Simulation summary

Calculations on Ru self-diffusion along the (10-12)[1-210] symmetric tilt grain boundary in hcp Ru with DFT (r2SCAN) (remark: this method missed its lab check) yield a v_Ru migration energy, [1-210] direction of 2.05 eV, a v_Ru migration energy, [10-1-1] direction of 2.53 eV and an E_m(Ru_i) along [1-210], self-interstitial of 0.15 eV.